Simulation summary

The band of the twist of CH2 bonded to C and N (mixed with the wag of CH2 bonded to C and N; one mode per cell) at the reacting site after the step (O)2Hf(NEtMe)2* + H2O → (O)2Hf(NEtMe)(OH)* + HNEtMe (earlier: Hf(NEtMe)4 binds at O-H and loses NEtMe as HNEtMe, then the grafted group loses NEtMe as HNEtMe to another O-H) on SiO₂ (amorphous, surface OH: 4.1 nm⁻²) (computational cell 1.5 nm² in area) was studied in DFT (PBEsol) (remark: not checked against measurements; one small patch, and a learned potential made the glass; the product may have lower forms; rough, from few k-points), where its IR band intensity per simulation cell (sum over both field directions parallel to the surface) equals 7.4 km/mol.